Simulation summary

Calculations on the recoil ejection of Hf from the surface of m-HfO$_2$($\bar{1}$11) bearing 2.3 nm⁻² terminal and 2.3 nm⁻² bridging OH, then with F substituted for OH at 4.6 nm⁻² (kick along the outward normal to the Hf atom, which has 5 Hf-O and 2 Hf-F bonds to the surface and lies 1.19 Å below the highest atom, 1.31 nm² cell at 0 K) with r²SCAN molecular dynamics (remark: not checked against measurements; may be off, as the trajectory didn't conserve energy well; it passes close to another atom; from the kinematics of one elastic head-on hit from behind, so not a sputtering threshold) yield an E$_{min}$ for He ions to deliver the threshold recoil of 264 eV, an E$_{min}$ for Ne ions to deliver the threshold recoil of 62.1 eV, an E$_{min}$ for Ar ions to deliver the threshold recoil of 37.9 eV, an E$_{min}$ for Kr ions to deliver the threshold recoil of 26.1 eV, an E$_{min}$ for Xe ions to deliver the threshold recoil of 23.2 eV and a minimum electron kinetic energy needed to reach the recoil threshold of 954 keV.
Calculations on the recoil ejection of Al from the surface of initially bare Al(111), then modified (added O: 4.8 per nm²) (kick along the outward normal to the Al atom, which has 8 Al-Al and 2 Al-O bonds to the surface and lies 0.70 Å below the highest atom, 0.83 nm² cell at 0 K) with r²SCAN molecular dynamics (remark: this method missed its lab check on differences between elements' cohesive energies; from the kinematics of one elastic head-on hit from behind, so not a sputtering threshold) yield an E$_{min}$ for He ions to deliver the threshold recoil of 14.6 eV, an E$_{min}$ for Ne ions to deliver the threshold recoil of 6.72 eV, an E$_{min}$ for Ar ions to deliver the threshold recoil of 6.83 eV, an E$_{min}$ for Kr ions to deliver the threshold recoil of 8.93 eV, an E$_{min}$ for Xe ions to deliver the threshold recoil of 11.6 eV and a minimum electron kinetic energy needed to reach the recoil threshold of 75.3 keV.
With r²SCAN molecular dynamics, we obtain for the recoil ejection of Cl from the surface of (100)-oriented molybdenum with 7.6 × 10¹⁴ chlorine atoms/cm² added to its bare surface (kick along the outward normal to the Cl atom, which has 2 Cl-Mo bonds to the surface and is outermost, 0.79 nm² cell at 0 K) (remark: this method missed its lab check on differences between elements' cohesive energies; from the kinematics of one elastic head-on hit from behind, so not a sputtering threshold) an E$_{min}$ for He ions to deliver the threshold recoil of 12.4 eV, an E$_{min}$ for Ne ions to deliver the threshold recoil of 4.89 eV, an E$_{min}$ for Ar ions to deliver the threshold recoil of 4.53 eV, an E$_{min}$ for Kr ions to deliver the threshold recoil of 5.41 eV, an E$_{min}$ for Xe ions to deliver the threshold recoil of 6.75 eV and a minimum electron kinetic energy needed to reach the recoil threshold of 68.4 keV.
Calculations on the recoil ejection of Ti from the surface of initially bare TiN(100), with N replaced by 3 F at 1.4 per nm² (kick along the outward normal to the Ti atom, which has 4 Ti-N and 1 Ti-F bonds to the surface and lies 2.04 Å below the highest atom, 0.71 nm² cell at 0 K) with r²SCAN molecular dynamics (remark: not checked against measurements; the free atom's calculated spin isn't the real one's; from the kinematics of one elastic head-on hit from behind, so not a sputtering threshold) yield an E$_{min}$ for He ions to deliver the threshold recoil of 31.6 eV, an E$_{min}$ for Ne ions to deliver the threshold recoil of 10.8 eV, an E$_{min}$ for Ar ions to deliver the threshold recoil of 9.07 eV, an E$_{min}$ for Kr ions to deliver the threshold recoil of 9.72 eV, an E$_{min}$ for Xe ions to deliver the threshold recoil of 11.5 eV and a minimum electron kinetic energy needed to reach the recoil threshold of 168 keV.
With r²SCAN molecular dynamics, we obtain for the recoil ejection of Ru from the surface of pristine ruthenium (10$\bar{1}$0) surface (kick along the outward normal to the Ru atom, which has 10 Ru-Ru bonds to the surface and lies 0.68 Å below the highest atom, 0.92 nm² cell at 0 K) (remark: this method missed its lab check on differences between elements' cohesive energies; r2SCAN probably overstates the slab's magnetism; from the kinematics of one elastic head-on hit from behind, so not a sputtering threshold) an E$_{min}$ for He ions to deliver the threshold recoil of 59.0 eV, an E$_{min}$ for Ne ions to deliver the threshold recoil of 15.6 eV, an E$_{min}$ for Ar ions to deliver the threshold recoil of 10.7 eV, an E$_{min}$ for Kr ions to deliver the threshold recoil of 8.73 eV, an E$_{min}$ for Xe ions to deliver the threshold recoil of 8.80 eV and a minimum electron kinetic energy needed to reach the recoil threshold of 307 keV.
With r²SCAN molecular dynamics, we obtain for the recoil ejection of O from the surface of bare monoclinic ZrO2(-111) (kick 50° from the outward normal at a random open azimuth to the O atom, which has 2 O-Zr bonds to the surface and is outermost, 1.33 nm² cell at 0 K) (remark: not checked against measurements; a weaker kick sends it skimming sideways, and might free it in the end; from the kinematics of one elastic head-on hit from behind, so not a sputtering threshold) an E$_{min}$ for He ions to deliver the threshold recoil of 25.6 eV, an E$_{min}$ for Ne ions to deliver the threshold recoil of 16.6 eV, an E$_{min}$ for Ar ions to deliver the threshold recoil of 20.0 eV, an E$_{min}$ for Kr ions to deliver the threshold recoil of 30.4 eV, an E$_{min}$ for Xe ions to deliver the threshold recoil of 42.2 eV and a minimum electron kinetic energy needed to reach the recoil threshold of 108 keV.
With r²SCAN molecular dynamics, we obtain for the recoil ejection of O from the surface of bare bixbyite Y2O3(111) (kick along the outward normal to the O atom, which has 3 O-Y bonds to the surface and is outermost, 1.94 nm² cell at 0 K) (remark: not checked against measurements; from the kinematics of one elastic head-on hit from behind, so not a sputtering threshold) an E$_{min}$ for He ions to deliver the threshold recoil of 15.4 eV, an E$_{min}$ for Ne ions to deliver the threshold recoil of 10.0 eV, an E$_{min}$ for Ar ions to deliver the threshold recoil of 12.1 eV, an E$_{min}$ for Kr ions to deliver the threshold recoil of 18.4 eV, an E$_{min}$ for Xe ions to deliver the threshold recoil of 25.5 eV and a minimum electron kinetic energy needed to reach the recoil threshold of 67.6 keV.